Relaxed structures from a DFT study of B on C's site next to a vacancy of Si in SiC (P63mc)

They can include metastable forms and reference structures, such as a clean host or a free molecule. Learned potentials proposed many of the starting structures, and made any amorphous part.

A periodic cell (BC79Si79, charge -3), relaxed in HSE06:
159
Lattice="-6.1558 10.6622 0 7.6948 -2.6655 -10.0772 -12.3116 -5.3311 0" pbc="T T T"
Si -0.024 5.315 -10.075
Si -1.557 2.593 -10.023
Si -3.151 5.349 -10.024
C -6.155 -5.33 -8.198
C -3.073 -5.331 -8.194
C -7.693 -2.661 -8.193
C -4.612 -2.661 -8.194
C -1.533 -2.662 -8.183
C 1.539 -2.66 -8.183
C 4.615 -2.665 -8.19
C -9.231 0.002 -8.195
C -6.144 0.012 -8.202
C -3.071 0.004 -8.19
C 0.005 0 -8.182
C 3.077 0.003 -8.191
C -10.773 2.661 -8.192
C -7.68 2.67 -8.202
C 1.543 2.665 -8.185
C -6.15 5.335 -8.19
C -0.004 5.327 -8.184
C -1.514 2.647 -8.139
C -3.082 5.359 -8.141
C -4.579 2.687 -8.04
Si -4.61 -6.22 -7.57
Si -3.074 -3.552 -7.567
Si 0 -3.565 -7.561
Si -6.15 -3.547 -7.57
Si -7.675 -0.87 -7.574
Si -4.611 -0.869 -7.573
Si -1.548 -0.882 -7.56
Si 1.536 -0.89 -7.555
Si 4.616 -0.889 -7.568
Si -9.21 1.785 -7.574
Si -6.094 1.813 -7.596
Si -3.105 1.796 -7.557
Si 3.084 1.782 -7.559
Si -7.676 4.438 -7.573
Si -4.615 4.409 -7.557
Si -1.551 4.435 -7.552
Si 1.543 4.446 -7.559
Si 0 7.106 -7.559
Si 0.006 1.773 -7.536
Si -3.082 7.113 -7.539
C -7.702 -6.222 -5.687
C -9.229 -3.553 -5.666
C -6.155 -3.553 -5.683
C -3.079 -3.555 -5.67
C -10.771 -0.888 -5.661
C -7.693 -0.885 -5.677
C -4.615 -0.883 -5.671
C -1.537 -0.891 -5.657
C 1.536 -0.889 -5.663
C -12.313 1.777 -5.666
C -9.231 1.777 -5.677
C -6.167 1.771 -5.661
C -10.774 4.441 -5.683
C -7.69 4.441 -5.671
C -6.159 7.111 -5.658
C -3.08 7.119 -5.651
C -3.051 1.761 -5.632
C 0.015 1.773 -5.643
C -1.54 4.442 -5.65
C -4.618 4.473 -5.633
Si -6.166 -5.336 -5.058
Si -4.621 -2.659 -5.05
Si -4.613 2.668 -5.078
Si -9.231 5.323 -5.051
Si -10.763 -2.666 -5.028
Si -7.686 -2.658 -5.044
Si -1.543 -2.668 -5.037
Si -12.313 0.002 -5.032
Si -9.227 0.004 -5.041
Si -6.157 0.01 -5.045
Si -3.076 0.001 -5.031
Si 0 -0.004 -5.029
Si 3.078 -0.003 -5.039
Si -13.853 2.671 -5.035
Si -10.765 2.667 -5.044
Si -7.687 2.66 -5.045
Si -1.536 2.658 -5.028
Si -6.155 5.333 -5.031
Si -3.085 5.338 -5.028
Si -4.62 7.998 -5.032
C -9.241 -5.338 -3.171
C -7.687 -2.656 -3.174
C -4.628 -2.667 -3.174
C -9.232 0.001 -3.152
C -6.155 0 -3.152
C -13.858 2.666 -3.167
C -10.761 2.668 -3.173
C -7.694 2.666 -3.152
C -4.615 2.666 -3.158
C -12.352 5.309 -3.209
C -9.241 5.322 -3.174
C -10.765 -2.666 -3.142
C -12.309 0.005 -3.145
C -3.083 -0.012 -3.139
C -0.004 -0.004 -3.142
C -1.533 2.666 -3.137
C -6.169 5.333 -3.139
C -3.075 5.335 -3.138
C -7.707 7.99 -3.144
C -4.625 7.995 -3.145
Si -10.834 6.184 -2.568
Si -10.761 -4.45 -2.506
Si -7.7 -4.437 -2.487
Si -12.305 -1.773 -2.511
Si -9.218 -1.781 -2.505
Si -6.159 -1.781 -2.515
Si -3.101 -1.795 -2.511
Si -13.848 0.904 -2.504
Si -10.769 0.903 -2.507
Si -7.694 0.889 -2.519
Si -4.622 0.89 -2.522
Si -1.544 0.883 -2.514
Si -12.309 3.55 -2.485
Si -15.382 3.559 -2.52
Si -9.239 3.553 -2.515
Si -6.156 3.55 -2.523
Si -3.081 3.554 -2.521
Si -7.721 6.208 -2.511
Si -4.623 6.218 -2.515
Si -6.166 8.879 -2.512
C -12.283 3.418 -0.704
C -13.961 6.313 -0.707
C -10.794 -4.455 -0.618
C -12.312 -1.778 -0.621
C -9.237 -1.752 -0.616
C -6.184 -1.736 -0.622
C -13.866 0.881 -0.617
C -10.753 0.874 -0.617
C -7.692 0.891 -0.622
C -4.623 0.891 -0.623
C -1.553 0.882 -0.621
C -9.211 3.509 -0.622
C -3.083 3.549 -0.624
C -15.387 3.557 -0.632
C -6.153 3.551 -0.623
B -10.808 6.197 -0.614
C -7.716 6.203 -0.614
C -4.624 6.218 -0.621
C -9.258 8.873 -0.616
C -6.172 8.874 -0.62
Si -10.761 -2.67 -0.011
Si -7.699 -2.704 -0.024
Si -12.308 0.013 -0.01
Si -9.236 -0.001 0
Si -6.168 0.006 -0.001
Si -3.091 -0.01 -0.003
Si -0.005 -0.004 -0.004
Si -16.917 2.675 -0.009
Si -13.793 2.711 -0.03
Si -10.807 2.682 -0.023
Si -7.694 2.654 0
Si -4.618 2.665 -0.004
Si -1.539 2.665 -0.008
Si -6.165 5.329 -0.001
Si -3.077 5.332 -0.006
Si -15.325 5.359 -0.03

A periodic cell (BC79Si79, charge -1, net moment 2 μB), relaxed in HSE06:
159
Lattice="-6.1558 10.6622 0 7.6948 -2.6655 -10.0772 -12.3116 -5.3311 0" pbc="T T T"
Si -0.002 -5.331 -10.075
Si -7.696 -2.663 -10.074
Si -4.618 -2.675 -10.075
Si -1.541 -2.671 -10.074
Si 4.615 -2.658 -10.076
Si -9.237 0.021 -10.067
Si 3.079 0.005 -10.075
Si -7.694 2.672 -10.073
Si 1.541 2.678 -10.074
Si 0.003 5.352 -10.07
C -6.281 -5.287 -8.244
C -2.956 -5.291 -8.241
C -7.693 -2.661 -8.186
C -4.618 -2.674 -8.189
C -1.546 -2.665 -8.186
C 1.518 -2.665 -8.188
C 4.563 -2.667 -8.187
C -9.227 0.014 -8.18
C -6.149 -0.004 -8.187
C -3.079 -0.003 -8.189
C -0.006 0.006 -8.189
C 3.06 0.002 -8.187
B -10.772 2.685 -8.179
C -7.641 2.662 -8.184
C -4.598 2.663 -8.19
C -1.535 2.669 -8.19
C 1.541 2.681 -8.185
C -6.142 5.328 -8.185
C -3.078 5.331 -8.189
C -0.004 5.346 -8.182
Si -6.145 -3.578 -7.558
Si -3.094 -3.581 -7.557
Si -0.012 -3.559 -7.559
Si -7.693 -0.887 -7.556
Si -4.616 -0.9 -7.561
Si -1.542 -0.891 -7.561
Si 1.529 -0.887 -7.561
Si 4.611 -0.901 -7.556
Si -6.13 1.774 -7.557
Si -3.069 1.775 -7.561
Si 0.004 1.784 -7.561
Si 3.079 1.78 -7.561
Si -7.691 4.427 -7.552
Si -4.61 4.44 -7.558
Si -1.537 4.449 -7.558
Si 1.54 4.467 -7.553
Si -3.103 7.109 -7.558
Si -9.174 1.807 -7.509
Si -0.06 7.14 -7.51
C -7.704 -6.228 -5.664
C -9.234 -3.555 -5.666
C -6.155 -3.562 -5.665
C -3.079 -3.56 -5.664
C -10.772 -0.881 -5.659
C -7.691 -0.896 -5.661
C -4.618 -0.897 -5.666
C -1.541 -0.89 -5.666
C 1.534 -0.889 -5.666
C -6.146 1.772 -5.66
C -3.076 1.773 -5.666
C 0.001 1.78 -5.668
C -7.683 4.434 -5.658
C -4.614 4.44 -5.661
C -1.543 4.441 -5.664
C -6.16 7.106 -5.662
C -3.088 7.108 -5.661
C -12.341 1.762 -5.622
C -9.204 1.76 -5.621
C -10.771 4.417 -5.539
Si -6.153 -5.347 -5.065
Si -10.772 2.646 -5.055
Si -9.234 5.316 -5.063
Si -7.69 -2.674 -5.044
Si -4.618 -2.677 -5.043
Si -1.544 -2.67 -5.043
Si -9.224 -0.006 -5.028
Si -6.153 -0.005 -5.04
Si -3.082 -0.005 -5.046
Si -0.003 0.001 -5.045
Si 3.079 -0.003 -5.047
Si -7.683 2.662 -5.022
Si -4.613 2.663 -5.039
Si -1.54 2.667 -5.046
Si 1.541 2.671 -5.046
Si -6.155 5.328 -5.038
Si -3.08 5.332 -5.039
Si -0.008 5.327 -5.028
Si -4.623 7.997 -5.039
Si -1.55 7.995 -5.023
C -9.231 -5.332 -3.161
C -10.771 -2.66 -3.163
C -7.693 -2.669 -3.154
C -4.617 -2.668 -3.152
C -3.086 -0.002 -3.162
C -0.002 0.007 -3.16
C -4.617 2.667 -3.151
C -1.542 2.672 -3.163
C -12.315 5.329 -3.153
C -9.226 5.332 -3.151
C -3.079 5.336 -3.15
C -7.696 8 -3.152
C -12.314 -0.006 -3.141
C -9.232 -0.005 -3.142
C -6.157 -0.002 -3.149
C -13.858 2.667 -3.137
C -10.772 2.653 -3.143
C -7.687 2.667 -3.137
C -6.153 5.335 -3.146
C -4.619 8.002 -3.149
Si -10.764 -4.436 -2.539
Si -7.693 -4.445 -2.521
Si -12.312 -1.781 -2.519
Si -9.23 -1.779 -2.52
Si -6.156 -1.78 -2.52
Si -3.08 -1.776 -2.521
Si -13.851 0.889 -2.514
Si -10.773 0.883 -2.513
Si -7.695 0.888 -2.514
Si -4.619 0.889 -2.519
Si -1.551 0.895 -2.539
Si -15.392 3.559 -2.514
Si -12.308 3.552 -2.523
Si -9.236 3.554 -2.522
Si -6.153 3.559 -2.512
Si -3.08 3.559 -2.523
Si -10.772 6.214 -2.527
Si -7.694 6.224 -2.517
Si -4.617 6.227 -2.514
Si -6.158 8.893 -2.521
C -10.752 -4.429 -0.667
C -1.563 0.903 -0.667
C -12.312 -1.782 -0.63
C -9.228 -1.775 -0.633
C -6.156 -1.776 -0.625
C -13.85 0.888 -0.621
C -10.774 0.884 -0.619
C -7.698 0.891 -0.621
C -4.623 0.892 -0.625
C -15.389 3.56 -0.62
C -12.31 3.554 -0.624
C -9.234 3.557 -0.624
C -6.156 3.563 -0.619
C -3.085 3.563 -0.636
C -13.847 6.22 -0.625
C -10.771 6.222 -0.628
C -7.692 6.233 -0.62
C -4.616 6.234 -0.619
C -9.236 8.891 -0.626
C -6.157 8.903 -0.627
Si -12.313 -5.27 -0.047
Si -10.776 -2.676 -0.002
Si -6.16 0.002 0.001
Si -13.85 2.667 0.001
Si -10.773 2.664 -0.002
Si -7.696 2.67 -0.001
Si -1.538 2.659 -0.005
Si -12.308 5.332 -0.002
Si -9.231 5.337 -0.003
Si -10.772 7.999 -0.002

A periodic cell (BC79Si79, charge +1), relaxed in HSE06:
159
Lattice="-6.1558 10.6622 0 7.6948 -2.6655 -10.0772 -12.3116 -5.3311 0" pbc="T T T"
Si -3.076 -5.331 -10.072
Si -0.003 -5.329 -10.061
Si -7.699 -2.66 -10.072
Si -4.618 -2.666 -10.072
Si -1.539 -2.666 -10.069
Si 1.546 -2.667 -10.067
Si 4.61 -2.673 -10.067
Si -9.234 0.002 -10.068
Si -6.153 0.012 -10.066
Si -3.078 -0.006 -10.061
Si 0.002 0.005 -10.067
Si 3.078 0.001 -10.068
Si 6.153 -0.005 -10.073
Si -10.766 2.662 -10.071
Si -7.683 2.663 -10.066
Si 1.528 2.662 -10.067
Si 0.003 5.332 -10.061
Si -4.632 2.657 -10.013
Si -1.521 2.651 -10.013
Si -3.08 5.355 -10.013
C -6.156 -5.333 -8.187
C -3.077 -5.331 -8.185
C -7.697 -2.662 -8.186
C -4.617 -2.666 -8.185
C -1.537 -2.665 -8.182
C 1.54 -2.67 -8.18
C 4.617 -2.671 -8.179
C -9.233 0.001 -8.181
C -6.15 0.004 -8.178
C -3.079 -0.001 -8.174
C -0.003 0.002 -8.18
C 3.079 -0.001 -8.18
C -10.77 2.663 -8.184
C -7.688 2.669 -8.178
C -4.607 2.672 -8.155
C -1.551 2.669 -8.158
C 1.532 2.667 -8.181
C -6.156 5.33 -8.174
C -3.079 5.32 -8.157
C -0.002 5.329 -8.176
Si -4.616 -6.222 -7.56
Si -6.158 -3.555 -7.561
Si -3.077 -3.554 -7.558
Si -7.695 -0.888 -7.55
Si 3.078 1.778 -7.552
Si -0.001 -3.553 -7.545
Si -4.618 -0.896 -7.544
Si -1.538 -0.892 -7.545
Si 1.541 -0.888 -7.547
Si 4.621 -0.887 -7.549
Si -9.232 1.777 -7.55
Si -6.164 1.772 -7.535
Si -3.08 1.764 -7.522
Si 0.007 1.772 -7.539
Si -7.7 4.446 -7.543
Si -4.627 4.448 -7.521
Si -1.531 4.446 -7.524
Si 1.542 4.444 -7.546
Si -3.076 7.118 -7.538
Si 0.004 7.109 -7.547
C -9.234 -3.553 -5.658
C -6.158 -3.553 -5.671
C -3.075 -3.553 -5.668
C -10.773 -0.888 -5.653
C -7.694 -0.888 -5.657
C -1.537 -0.889 -5.652
C 1.544 -0.887 -5.653
C -12.31 1.776 -5.655
C -9.233 1.777 -5.656
C -0.001 1.777 -5.65
C -10.772 4.439 -5.67
C -6.154 7.109 -5.652
C -7.686 -6.216 -5.649
C -4.618 -0.898 -5.644
C -6.158 1.776 -5.643
C -3.081 1.771 -5.638
C -7.702 4.446 -5.644
C -4.622 4.444 -5.636
C -1.541 4.441 -5.641
C -3.074 7.111 -5.647
Si -9.225 -5.327 -5.029
Si -6.141 -5.323 -5.046
Si -10.771 -2.664 -5.03
Si -7.695 -2.665 -5.04
Si -4.618 -2.684 -5.044
Si -1.538 -2.666 -5.035
Si -12.31 0 -5.025
Si -9.233 0 -5.032
Si -6.157 -0.007 -5.024
Si -3.079 -0.012 -5.02
Si 0.004 -0.002 -5.028
Si -13.842 2.671 -5.026
Si -10.771 2.664 -5.038
Si -7.701 2.668 -5.024
Si -4.621 2.664 -5.017
Si -1.54 2.661 -5.02
Si -9.249 5.339 -5.043
Si -6.165 5.336 -5.02
Si -3.079 5.335 -5.018
Si -4.615 8 -5.027
C -9.197 -5.324 -3.138
C -4.618 -2.816 -3.127
C -10.77 -2.666 -3.142
C -7.696 -2.664 -3.149
C -12.314 -0.001 -3.138
C -9.234 0 -3.142
C -6.149 -0.025 -3.134
C -3.089 -0.035 -3.132
C 0.011 -0.001 -3.139
C -13.827 2.693 -3.136
C -10.772 2.663 -3.148
C -7.714 2.683 -3.133
C -4.624 2.663 -3.132
C -1.545 2.655 -3.135
C -6.191 5.337 -3.132
C -3.083 5.34 -3.133
C -12.181 5.406 -3.129
C -9.364 5.404 -3.127
C -7.692 7.997 -3.145
C -4.611 8.001 -3.139
B -10.774 6.219 -2.965
Si -10.753 -4.442 -2.513
Si -7.634 -4.43 -2.528
Si -12.314 -1.782 -2.511
Si -9.231 -1.777 -2.514
Si -6.139 -1.83 -2.527
Si -3.097 -1.836 -2.525
Si -13.845 0.904 -2.51
Si -10.773 0.889 -2.513
Si -7.698 0.887 -2.512
Si -4.618 0.878 -2.509
Si -1.541 0.87 -2.51
Si -15.377 3.561 -2.512
Si -12.27 3.599 -2.527
Si -9.272 3.594 -2.526
Si -6.167 3.558 -2.509
Si -3.081 3.555 -2.507
Si -7.755 6.231 -2.525
Si -4.634 6.225 -2.509
Si -6.153 8.884 -2.512
C -10.757 -4.444 -0.617
C -12.312 -1.781 -0.617
C -9.228 -1.778 -0.617
C -6.145 -1.812 -0.62
C -13.847 0.902 -0.616
C -10.772 0.892 -0.617
C -7.695 0.888 -0.616
C -4.616 0.884 -0.614
C -1.541 0.874 -0.616
C -15.384 3.558 -0.615
C -12.283 3.586 -0.62
C -9.259 3.58 -0.62
C -6.161 3.556 -0.614
C -3.079 3.556 -0.615
C -13.807 6.228 -0.621
C -7.738 6.226 -0.62
C -4.632 6.223 -0.616
C -9.248 8.844 -0.619
C -6.159 8.881 -0.616

A periodic cell (BC79Si79, charge +2, net moment 1 μB), relaxed in HSE06:
159
Lattice="-6.1558 10.6622 0 7.6948 -2.6655 -10.0772 -12.3116 -5.3311 0" pbc="T T T"
Si -4.622 -2.653 -10.075
Si 4.604 -2.669 -10.075
Si 0.001 0.001 -10.076
Si 3.083 0.002 -10.065
Si 1.538 2.653 -10.076
Si 4.619 2.651 -10.067
Si -6.153 -5.328 -9.993
B -9.064 3.806 -8.816
C -2.946 -5.429 -8.297
C -6.219 -5.299 -8.18
C -4.621 -2.688 -8.194
C -1.553 -2.704 -8.192
C 1.549 -2.659 -8.19
C 4.632 -2.656 -8.192
C -7.702 -2.649 -8.182
C -9.252 -0.004 -8.202
C -6.175 0.017 -8.196
C -3.086 -0.008 -8.19
C -0.016 -0.016 -8.184
C 3.064 -0.008 -8.179
C -4.635 2.674 -8.195
C -1.546 2.66 -8.188
C 1.531 2.653 -8.186
C -7.825 2.751 -8.248
C -6.089 5.346 -8.194
C -3.057 5.333 -8.19
C 0.01 5.324 -8.193
Si -6.161 -3.599 -7.557
Si -3.107 -3.614 -7.57
Si 0.018 -3.537 -7.554
Si -7.697 -0.895 -7.554
Si -4.615 -0.901 -7.555
Si -1.552 -0.906 -7.554
Si 1.537 -0.882 -7.554
Si 4.652 -0.859 -7.551
Si -9.286 1.721 -7.552
Si -3.083 1.764 -7.553
Si -0.009 1.761 -7.554
Si 3.081 1.768 -7.558
Si 1.531 4.414 -7.553
Si -3.077 7.107 -7.551
Si -6.138 1.771 -7.549
Si -4.577 4.449 -7.549
Si -1.544 4.429 -7.549
Si -7.563 4.53 -7.479
Si -0.087 7.054 -7.532
C -9.238 -3.552 -5.655
C -3.08 -3.57 -5.684
C -6.165 -3.542 -5.663
C -10.776 -0.895 -5.661
C -7.703 -0.878 -5.668
C -4.621 -0.888 -5.664
C -1.543 -0.893 -5.654
C 1.533 -0.887 -5.651
C -12.308 1.777 -5.678
C -9.261 1.794 -5.694
C -6.174 1.789 -5.68
C -3.085 1.775 -5.662
C -0.006 1.772 -5.654
C -4.609 4.446 -5.66
C -1.537 4.439 -5.66
C -6.151 7.11 -5.662
C -3.076 7.109 -5.661
C -7.71 -6.212 -5.65
C -7.68 4.457 -5.647
C -10.784 4.45 -5.5
Si -6.166 -5.319 -5.061
Si -4.625 -2.673 -5.05
Si -7.693 -2.663 -5.049
Si -1.542 -2.673 -5.046
Si -9.241 -0.002 -5.05
Si -6.161 -0.002 -5.044
Si -3.081 -0.002 -5.034
Si -0.003 -0.002 -5.036
Si 3.07 0.005 -5.039
Si -10.789 2.684 -5.04
Si -7.703 2.676 -5.044
Si -4.616 2.671 -5.037
Si -1.545 2.659 -5.034
Si 1.536 2.655 -5.039
Si -9.244 5.336 -5.039
Si -6.133 5.344 -5.018
Si -3.071 5.334 -5.031
Si 0 5.32 -5.038
Si -4.615 7.999 -5.039
Si -1.548 8.015 -5.044
C -7.689 -2.657 -3.159
C -4.61 -2.665 -3.158
C -12.312 0.005 -3.155
C -9.235 0.016 -3.169
C -6.154 0.007 -3.157
C -13.846 2.665 -3.156
C -7.702 2.668 -3.163
C -4.621 2.665 -3.154
C -7.693 7.995 -3.151
C -9.242 -5.323 -3.114
C -10.773 -2.66 -3.123
C -3.073 0.002 -3.14
C 0.005 0.005 -3.114
C -10.776 2.66 -3.148
C -1.543 2.662 -3.141
C -12.319 5.34 -3.147
C -9.225 5.335 -3.144
C -6.151 5.331 -3.142
C -3.075 5.33 -3.148
C -4.617 7.993 -3.145
Si -9.211 -1.756 -2.551
Si -10.775 -4.431 -2.546
Si -7.682 -4.428 -2.532
Si -12.33 -1.766 -2.523
Si -6.145 -1.772 -2.53
Si -3.077 -1.778 -2.522
Si -13.852 0.889 -2.521
Si -10.774 0.891 -2.519
Si -7.692 0.895 -2.527
Si -4.616 0.892 -2.518
Si -1.544 0.893 -2.505
Si -15.386 3.54 -2.535
Si -12.31 3.563 -2.527
Si -9.238 3.557 -2.522
Si -6.157 3.552 -2.518
Si -3.083 3.553 -2.51
Si -10.772 6.221 -2.527
Si -7.692 6.217 -2.515
Si -4.612 6.211 -2.514
Si -6.156 8.875 -2.527
C -9.195 -1.75 -0.667
C -12.327 -1.763 -0.63
C -6.144 -1.774 -0.631
C -13.853 0.886 -0.625
C -10.772 0.886 -0.625
C -7.688 0.894 -0.63
C -4.612 0.89 -0.624
C -1.535 0.887 -0.582
C -15.388 3.527 -0.636
C -6.156 3.548 -0.625
C -3.072 3.546 -0.626
C -12.312 3.555 -0.627
C -9.234 3.551 -0.626
C -13.839 6.231 -0.628
C -10.768 6.221 -0.626
C -7.692 6.213 -0.621
C -4.615 6.208 -0.623
C -9.228 8.885 -0.625
C -6.151 8.864 -0.612
C -10.775 -4.439 -0.443
Si -10.754 -2.523 -0.093
Si -15.309 5.273 -0.081
Si -7.674 -2.651 -0.009
Si -9.223 0.021 -0.005
Si -6.15 0.006 -0.004
Si -13.836 2.651 -0.009
Si -10.77 2.664 -0.004
Si -12.294 5.328 -0.01
Si -9.234 5.325 -0.003
Si -10.766 7.996 -0.005
Si -7.709 7.977 -0.006
Si -4.614 7.966 -0.009
Si -6.212 10.605 -0.022

A periodic cell (BC79Si79, charge +3), relaxed in HSE06:
159
Lattice="-6.1558 10.6622 0 7.6948 -2.6655 -10.0772 -12.3116 -5.3311 0" pbc="T T T"
Si -6.152 -5.324 -10.071
Si 3.079 -0.002 -10.075
Si 4.619 2.658 -10.076
B -9.078 3.806 -8.817
C -2.963 -5.424 -8.295
C -7.839 2.757 -8.25
C -6.32 -5.234 -8.235
C -4.614 -2.683 -8.194
C -1.548 -2.702 -8.194
C 1.556 -2.66 -8.191
C 4.644 -2.662 -8.191
C -7.705 -2.65 -8.187
C -9.252 -0.009 -8.204
C -6.174 0.018 -8.197
C -3.082 -0.007 -8.191
C -0.01 -0.016 -8.187
C 3.067 -0.004 -8.184
C 1.533 2.649 -8.188
C -4.636 2.674 -8.196
C -1.546 2.657 -8.189
C -6.094 5.345 -8.195
C -3.056 5.33 -8.191
C 0.011 5.312 -8.196
Si -3.095 -3.605 -7.569
Si 0.021 -3.539 -7.554
Si -7.697 -0.887 -7.552
Si -4.609 -0.891 -7.553
Si -1.548 -0.905 -7.554
Si 1.534 -0.887 -7.553
Si -9.289 1.713 -7.551
Si -3.082 1.764 -7.553
Si -0.009 1.76 -7.554
Si 3.077 1.771 -7.554
Si 1.532 4.408 -7.552
Si -6.158 -3.534 -7.541
Si 4.603 -0.89 -7.533
Si -6.136 1.771 -7.547
Si -4.58 4.447 -7.549
Si -1.547 4.422 -7.549
Si -7.57 4.533 -7.48
Si -0.09 7.025 -7.526
Si -3.078 7.098 -7.548
C -9.235 -3.554 -5.655
C -3.077 -3.568 -5.684
C -6.16 -3.54 -5.661
C -10.773 -0.897 -5.662
C -7.701 -0.879 -5.668
C -4.618 -0.887 -5.664
C -1.54 -0.893 -5.655
C 1.536 -0.888 -5.653
C -12.307 1.774 -5.678
C -9.26 1.793 -5.694
C -6.174 1.789 -5.681
C -3.084 1.774 -5.663
C -0.003 1.771 -5.655
C -4.608 4.445 -5.661
C -1.536 4.436 -5.66
C -6.149 7.109 -5.663
C -3.073 7.107 -5.661
C -7.707 -6.216 -5.648
C -7.68 4.456 -5.648
C -10.784 4.451 -5.469
Si -6.179 -5.309 -5.041
Si -7.695 -2.659 -5.045
Si -4.616 -2.667 -5.044
Si -1.536 -2.671 -5.046
Si -9.24 -0.005 -5.048
Si -6.159 -0.001 -5.042
Si -3.078 -0.001 -5.035
Si -0.001 -0.003 -5.039
Si 3.066 0.006 -5.034
Si -10.786 2.664 -5.031
Si -7.7 2.675 -5.043
Si -4.615 2.671 -5.039
Si -1.544 2.657 -5.037
Si 1.537 2.654 -5.041
Si -9.226 5.345 -5.031
Si -6.13 5.344 -5.019
Si -3.07 5.33 -5.033
Si 0.002 5.314 -5.038
Si -4.614 7.997 -5.039
Si -1.548 8.006 -5.037
C -7.686 -2.658 -3.159
C -4.607 -2.665 -3.156
C -12.31 0.005 -3.156
C -9.232 0.016 -3.169
C -6.152 0.006 -3.157
C -13.844 2.664 -3.155
C -7.7 2.667 -3.164
C -4.62 2.663 -3.155
C -7.692 7.993 -3.152
C -9.239 -5.325 -3.114
C -10.769 -2.661 -3.125
C -3.071 0 -3.141
C 0.008 0.002 -3.116
C -10.775 2.661 -3.146
C -1.54 2.661 -3.141
C -12.316 5.339 -3.143
C -9.226 5.334 -3.143
C -6.15 5.33 -3.143
C -3.073 5.33 -3.149
C -4.614 7.991 -3.147
Si -10.773 -4.431 -2.552
Si -9.208 -1.755 -2.552
Si -7.682 -4.427 -2.528
Si -12.324 -1.765 -2.534
Si -6.143 -1.771 -2.529
Si -3.074 -1.779 -2.522
Si -13.851 0.887 -2.522
Si -10.771 0.889 -2.52
Si -7.689 0.894 -2.527
Si -4.614 0.891 -2.521
Si -1.54 0.888 -2.516
Si -15.386 3.538 -2.534
Si -12.309 3.56 -2.523
Si -9.234 3.555 -2.52
Si -6.156 3.551 -2.521
Si -3.084 3.553 -2.522
Si -10.768 6.223 -2.523
Si -7.688 6.217 -2.516
Si -4.612 6.21 -2.518
Si -6.153 8.871 -2.532
C -9.193 -1.749 -0.667
C -12.321 -1.759 -0.637
C -6.142 -1.775 -0.631
C -13.851 0.887 -0.626
C -10.769 0.887 -0.626
C -7.685 0.893 -0.631
C -4.609 0.888 -0.625
C -1.529 0.884 -0.584
C -15.387 3.527 -0.636
C -6.154 3.547 -0.627
C -3.077 3.55 -0.63
C -12.31 3.555 -0.627
C -9.231 3.55 -0.627
C -13.838 6.23 -0.628
C -10.767 6.22 -0.626
C -7.691 6.21 -0.623
C -4.615 6.207 -0.625
C -9.225 8.883 -0.624
C -6.15 8.858 -0.616
C -10.773 -4.436 -0.443
Si -10.748 -2.521 -0.097
Si -15.308 5.273 -0.081
Si -7.672 -2.651 -0.01
Si -12.314 0.019 -0.003
Si -9.219 0.022 -0.007
Si -6.148 0.004 -0.006
Si -3.09 -0.009 -0.002
Si -13.834 2.654 -0.01
Si -10.767 2.665 -0.004
Si -7.692 2.665 -0.001
Si -12.293 5.328 -0.01
Si -9.233 5.323 -0.004
Si -6.156 5.317 -0.001
Si -10.765 7.994 -0.005
Si -7.709 7.971 -0.009
Si -4.611 7.964 -0.011
Si -6.204 10.596 -0.042
